Calculated properties

non-crystalline InGaZnO₄ formed by cooling at 270 kelvin per picosecond, O atom (neighbours Ga at 1.96 Å (which has 4 O), Zn at 2.04 Å (4 O), Zn at 2.05 Å (4 O), In at 2.12 Å (5 O); 2.32 Å from the defect) at an O vacancy (charge +2; the missing O was bonded to 2 In and 1 Zn; nearest metals Zn at 2.0 Å, In at 2.5 Å, In at 2.6 Å, Zn at 2.8 Å and Zn at 3.0 Å) by LAK with a full core hole on r²SCAN geometries (remark: such values missed their lab check; a learned potential made the glass; includes a lasting rearrangement of the glass) => shift in the O K-edge absorption threshold with respect to the same atom without the defect 0.00 eV, shift of the intensity-weighted mean energy of the O K-edge absorption vs. the same atom with the defect absent -0.35 eV
amorphous In-Zn oxide (In:Zn = 1:1), O atom (neighbours Zn at 2.07 Å (which has 4 O), In at 2.13 Å (5 O), In at 2.14 Å (5 O), In at 2.14 Å (5 O); 2.26 Å from the defect) at an O vacancy (charge +2; the missing O was bonded to 4 In; nearest metals In at 2.3 Å, In at 2.3 Å, In at 2.3 Å, In at 2.5 Å and In at 3.3 Å) by LAK with a full core hole on r²SCAN geometries (remark: such values missed their lab check; a learned potential made the glass; the structure isn't a minimum in HSE06; includes a lasting rearrangement of the glass) => shift in the O K-edge absorption threshold with respect to the same atom without the defect -0.17 eV, shift of the intensity-weighted mean energy of the O K-edge absorption vs. the same atom with the defect absent -0.08 eV
amorphous In-Ga-Zn-O (In:Ga:Zn = 1:2:1), O atom (neighbours Ga at 1.81 Å (which has 4 O), In at 2.10 Å (5 O), In at 2.19 Å (6 O); 2.87 Å from the defect) at an O vacancy (charge +2; the missing O was bonded to 1 In, 1 Ga and 1 Zn; nearest metals Zn at 2.1 Å, Ga at 2.7 Å, In at 2.9 Å, Zn at 3.4 Å and Ga at 3.5 Å) by LAK with a full core hole on r²SCAN geometries (remark: such values missed their lab check; a learned potential made the glass; includes a lasting rearrangement of the glass) => shift in the O K-edge absorption threshold with respect to the same atom without the defect -0.40 eV, shift of the intensity-weighted mean energy of the O K-edge absorption vs. the same atom with the defect absent -0.12 eV
amorphous In-Ga-Zn-O (In:Ga:Zn = 1:1:4), O atom (neighbours Ga at 1.86 Å (which has 4 O), Zn at 2.07 Å (4 O), Zn at 2.09 Å (4 O), In at 2.19 Å (5 O); 2.15 Å from the defect) at an O vacancy (charge 0; the missing O was bonded to 1 In, 1 Ga and 1 Zn; nearest metals In at 1.9 Å, Zn at 2.0 Å, Ga at 2.0 Å, Zn at 3.2 Å and Zn at 3.3 Å) by r²SCAN with half a core hole (remark: such values missed their lab check; a learned potential made the glass; it may ionize in a larger cell) => shift in the O K-edge absorption threshold with respect to the same atom without the defect -0.23 eV, shift of the intensity-weighted mean energy of the O K-edge absorption vs. the same atom with the defect absent -0.15 eV
non-crystalline Ga₂O₃, O atom (neighbours Ga at 1.84 Å (which has 4 O), Ga at 1.96 Å (5 O), Ga at 2.04 Å (4 O); 2.48 Å from the defect) at an O vacancy (charge 0; the missing O was bonded to 3 Ga; nearest metals Ga at 1.4 Å, Ga at 1.6 Å, Ga at 2.1 Å, Ga at 3.0 Å and Ga at 3.4 Å) by r²SCAN with a full core hole (remark: such values missed their lab check; a learned potential made the glass) => shift in the O K-edge absorption threshold with respect to the same atom without the defect -0.51 eV, shift of the intensity-weighted mean energy of the O K-edge absorption vs. the same atom with the defect absent -0.28 eV
amorphous In-Ga-Zn-O (In:Ga:Zn = 5:1:6), O atom (neighbours Zn at 2.00 Å (which has 3 O), In at 2.09 Å (5 O), Zn at 2.17 Å (5 O), Zn at 2.19 Å (4 O); 2.9 Å from the defect) at an O vacancy (charge 0; the missing O was bonded to 2 In and 2 Zn; nearest metals In at 1.6 Å, Zn at 1.8 Å, Zn at 2.1 Å, In at 2.3 Å and Ga at 3.7 Å) by r²SCAN with half a core hole (remark: such values missed their lab check; a learned potential made the glass) => shift in the O K-edge absorption threshold with respect to the same atom without the defect -0.54 eV, shift of the intensity-weighted mean energy of the O K-edge absorption vs. the same atom with the defect absent -0.01 eV
amorphous In-Ga-Zn oxide (In:Ga:Zn = 2:1:1), O atom (neighbours In at 2.08 Å (which has 6 O), In at 2.15 Å (4 O), In at 2.15 Å (5 O), In at 2.57 Å (5 O); 3.49 Å from the defect) at an O vacancy (charge 0; the missing O was bonded to 4 In; nearest metals In at 1.9 Å, In at 2.2 Å, In at 2.6 Å, In at 2.7 Å and Zn at 3.2 Å) by r²SCAN with half a core hole (remark: such values missed their lab check; a learned potential made the glass) => shift in the O K-edge absorption threshold with respect to the same atom without the defect 0.10 eV, shift of the intensity-weighted mean energy of the O K-edge absorption vs. the same atom with the defect absent -0.03 eV
amorphous In-Ga oxide (In:Ga = 3:1), O atom (neighbours Ga at 1.91 Å (which has 4 O), In at 2.18 Å (5 O), In at 2.29 Å (6 O), In at 2.36 Å (6 O); 3.76 Å from the defect) at an O vacancy (charge +2; the missing O was bonded to 2 In and 2 Ga; nearest metals In at 2.2 Å, Ga at 2.4 Å, In at 2.5 Å, Ga at 2.6 Å and Ga at 3.4 Å) by r²SCAN with a full core hole (remark: such values missed their lab check; a learned potential made the glass; includes a lasting rearrangement of the glass) => shift in the O K-edge absorption threshold with respect to the same atom without the defect 0.11 eV, shift of the intensity-weighted mean energy of the O K-edge absorption vs. the same atom with the defect absent -0.23 eV
amorphous In-Ga-Zn-O (In:Ga:Zn = 4:2:3), hydroxyl's O at interstitial H (charge +1) by LAK with a full core hole on r²SCAN geometries (remark: such values missed their lab check; a learned potential made the glass; some sites aren't minima in HSE06; some sites include a lasting rearrangement of the glass) => O K-edge XANES onset energy shift with respect to the same atom in the defect-free host, 16-site average 1.89 eV, O K-edge XANES onset shift vs. the same atom without the defect (min of 16 sites) 1.04 eV, O K-edge XANES onset shift vs. the same atom without the defect (max of 16 sites) 2.45 eV, 1σ spread in the O K-edge onset shift across 16 sites 0.36 eV, O K-edge XANES onset energy shift with respect to the same atom in the defect-free host, averaged over the 3 sites where the absorber is bonded to 2 In and 1 Zn 1.70 eV, O K-edge XANES onset energy shift with respect to the same atom in the defect-free host, averaged over the 6 sites where the absorber is bonded to 1 In and 2 Zn 2.03 eV